First-principles data

Q: What does r²SCAN give for monoclinic Na5 O6 Os1 [No. 12]?
A: The mean electron mass is 4.10 m_e.

Q: What does r²SCAN give for monoclinic K1 Mg2 Rb3 Sn2 [No. 6]?
A: The mean electron mass is 0.36 m_e.